## tysonite lanthanum fluoride [P-3c1], V(F) migration, ion charge: -1, path: the easiest
HSE06 on a learned potential's paths results
migration energy barrier: 0.07 eV

## Ge (germanium), P hopping between interstitial positions, singly positive
HSE results
migration barrier in all three dimensions: 0.38 eV

## TiO2 (titanium dioxide) [P42/mnm], diffusion of the Mg(Ti)-V(Ti) complex, rutile, net charge -6
HSE results
remark: 1 of the search's elastic bands or relaxations gave no result, which could hide a lower path; The guest and the vacancy have formal charges of one sign, so they may repel, and be kept together only by the definition
energy barrier for three-dimensional migration: 1.57 eV
energy of the highest-lying transition state in which the impurity atom moves: 1.57 eV

## cubic BaSnO3 [Pm-3m], O migration by the vacancy mechanism, charge: -2, path: the easiest
r²SCAN on a learned potential's paths results
migration energy barrier: 0.91 eV

## AlN, La migration by the interstitial mechanism, wurtzite, charge +3
RPA+ on r²SCAN's orbitals results
remark: In r2SCAN a form with the displaced host atom further from the guest, or the host further rearranged, lies up to 1.0 eV below the lowest compact form; this method missed its lab check
(0 0 1) in-plane migration barrier: 1.75 eV

## SiC (silicon carbide) [P63mc], diffusion of the B(Si)-V(Si) complex, 4H, net charge 0, unpaired electrons: 1
HSE results
energy barrier for migration within the (0 0 1) plane: 7.12 eV
energy of the highest-lying transition state in which the impurity atom moves: 6.55 eV

## MoS2, N migration by the vacancy mechanism, bulk 2H, on S's site, paired with a vacancy of S, charge -1, unpaired electrons: 2
r²SCAN results
remark: this method missed its lab check
(0 0 1) in-plane migration barrier: 2.65 eV

## Al2O3 (alumina) [R-3c], diffusion of the In(Al)-V(Al) complex, corundum, triply negative
HSE results
energy barrier for three-dimensional migration: 2.57 eV
energy of the highest-lying transition state in which the impurity atom moves: 2.48 eV

## ZnRuO4 [P2/c], O migration by the vacancy mechanism, charge: -2, path: the easiest
r²SCAN on a learned potential's paths results
migration energy barrier: 0.60 eV

## Sc2O3 (scandium oxide) [Ia-3], Pt hopping between interstitial positions, bixbyite, doubly positive
r²SCAN results
energy barrier for three-dimensional migration: 1.33 eV

## MgO (magnesium oxide), Ni hopping between interstitial positions, doubly positive, unpaired electrons: 2
r²SCAN results
remark: this method missed its lab check
migration barrier in all three dimensions: 0.32 eV

## GaAs (gallium arsenide), P hopping between interstitial positions, singly negative
RPA+ on HSE06's orbitals results
migration barrier in all three dimensions: 0.90 eV